| formula | case | functional | remark | enthalpy at 298 K relative to the separated reactants [kJ/mol] |
|---|---|---|---|---|
| entrance-channel complex of the gas-phase Ga(CH3O)(CH3)2 + CH3OH → Ga(CH3O)2(CH3) + CH4 protolysis | 2S+1 = 1 | PBE0-D3(BJ)//ωB97X-D3(BJ) | not checked against measurements | -57.7 |
| the reactant complex of the gas-phase protolysis TaH3Cp2 + HCl → TaH2Cp2Cl + H2 | singlet | r2SCAN-D4//ωB97X-D3(BJ) | not checked against measurements | -33.9 |